Computed values

Task: estimate the DFT-r2SCAN result for Cd2As3I (No. 15) (ε_biax = +2% in the (010) plane, all other strains zero).
Answer: hole eff. mass (directional harmonic avg.) 0.596 mₑ, elastic strain energy 5.446 meV atom⁻¹ and average of the two in-plane principal stresses (tension taken as positive) 1.720 GPa

Q: What does DFT-r2SCAN give for ZnHgCd2S4 (No. 6) (-3% (001) biaxial strain)?
A: The hole eff. mass (directional harmonic avg.) is 0.365 mₑ, the elastic strain energy is 12.35 meV atom⁻¹ and the average of the two in-plane principal stresses (tension taken as positive) is -2.626 GPa.